First-principles data

compound; case; functional; remark; result
amorphous InGaZnO4 cooled from the melt at 3 K/ps; "O atom (of a hydroxyl; neighbours Zn at 1.97 Å (which has 4 O), In at 2.12 Å (6 O); H at 0.971 Å; 0.97 Å from the defect) at interstitial H (charge +1; as a hydroxyl; nearest metals Zn at 2.4 Å, In at 2.7 Å, Zn at 2.9 Å, Ga at 3.0 Å and Zn at 3.0 Å), spectrum broadened by 1 eV, photon energies calibrated using the experimental ZnO peak"; r²SCAN with half a core hole; "such values missed their lab check; a learned potential made the glass; includes a lasting rearrangement of the glass"; "O K-edge absorption threshold (taken at a cross-section of 0.25 Mb) 533.43 eV; centre of gravity of the oxygen K-edge X-ray absorption spectrum over 528–548 eV 540.05 eV; O K-edge XAS peak position (1st of 3 peaks) 538.9 eV; energy of the 2nd of 3 peaks in the O K-edge XANES 544.0 eV; O K-edge absorption peak energy (3rd of 3 peaks) 546.7 eV"
α-cristobalite SiO2(101) with 4.9 single Si-OH groups per nm²; "reaction O-InMe2* + H2O + H2O → O-InMe(OH)* + CH4 + H2O (co-reactant's ligand exchange; following O-H* + InMe3 → O-InMe2* + CH4; the grafted In is bonded to one O and one OH of the surface), slab model with a 1.63 nm² lateral cell"; RPBE//r²SCAN+rVV10; r2SCAN+rVV10 missed its lab check on barriers; "energy barrier measured from the adsorbed state 1.03 eV; apparent activation energy (TS relative to the separated reactants) 0.43 eV; reverse activation energy from the adsorbed products 1.73 eV; overall energy barrier including desorption (largest rise from any state to a later one) 1.03 eV"
a free-standing (001) film of 2 cation layers cut from polar orthorhombic (Pca21) HfO2; polar axis c, with 2 H2O taken up on each face and 1 × (H⁺ taken off on the positive face and H⁺ added on the negative face) per 26 Å² cell; PBEsol on r²SCAN+rVV10 geometries; not checked against measurements; "specific surface energy (mean of both faces, relative to the crystal and free H2O at 0 K) -0.27 J m-2; E_rel w.r.t. monoclinic P21/c bulk and H2O(g) at 0 K -158.2 meV per cation; energy of the uncleaved crystal above the bulk monoclinic phase (space group P21/c) 60.0 meV per cation"
Si(110) covered with hydrogen except at the reacting site; band of the Si-H stretch of SiH bonded to three Si (2 modes per cell) at the reacting site before the step SiH3* → SiH* + H2(g) (at two bonded surface atoms (Si-SiH3 and Si-H)), computational cell 1.3 nm² in area; rev-vdW-DF2; not checked against measurements; infrared band strength per cell for out-of-plane polarisation 15 km/mol
decomposition of surface-bound CH3C(CH)C(CH3)CHO to surface-bound CH3C(C)C(CH3)CHO and hydrogen adatom on Ru(10-15); -; rev-vdW-DF2; this method missed its lab check; activation energy from the adsorbed reactant 0.12 eV